DFT results

| formula | system | method | remark | result |
|---|---|---|---|---|
| bare Si(001)-(2×1) surface with rebonded SB steps | reaction SiHCl(g) → SiHCl* (addition to dangling bonds; the Si atom bridges the two sites) at the two atoms of the upper terrace's last dimer (bare Si and bare Si), A = 4.73 nm² per surface cell | r²SCAN+rVV10 | the steps were kept buckled, though a level form with spins is lower in some methods | zero-point correction to ΔE_rxn, from the separated reactants to the product 0.11 eV |
| clean Si(001)-(2×1) surface | reaction Si3H8(g) → SiH(SiH3)2* + H* (dissociative adsorption) at neighbouring atoms of two dimers in one row (bare Ge and bare Ge), A = 2.36 nm² per surface cell | r²SCAN+rVV10 | a state with two lone dangling bonds may have a lower, spin-polarized form | zero-point correction to ΔE_rxn, from the separated reactants to the product 0.01 eV |
| bare HfO2(-111) slab of the monoclinic polymorph | reaction Hf(NMe2)4 → Hf(NMe2)3* + NMe2* (dissociative adsorption), A = 1.31 nm² per surface cell | r²SCAN+rVV10 | other bonds change too | zero-point correction to ΔE_rxn, from the separated reactants to the product -0.02 eV |
| amorphous Si3N4 with 4.3 NH2 and 4.3 NH per nm² | etch step (*N)3SiF + HF(g) + H2O(g) → (*N)2SiF2 + *NH + H2O(g) (HF breaking the Si-N back bond, with H2O as the proton's relay), at a site where one Si atom starts bonded to F at 1.59, N at 1.73, N at 1.76, N at 1.78 Å, 1.16 nm² cell | r²SCAN+rVV10 | its edge-sharing tetrahedra may be unusually reactive; one patch of a glass that a learned potential made; one site of one small amorphous model; the surface is metastable, as it has a lower form | ZPE(separated products) − ZPE(separated reactants) 0.13 eV |